Calculated properties

tetragonal AuPb₄Pd (I422), -2.4% biaxial strain in the (001) plane | r2SCAN | lattice strain Δd/d_0 of the (001) planes 3.539 %
tetragonal FeMnNi₆ (P4/mmm), -3.6% biaxial strain in the (001) plane | PBEsol | lattice strain Δd/d_0 of the (001) planes 3.864 %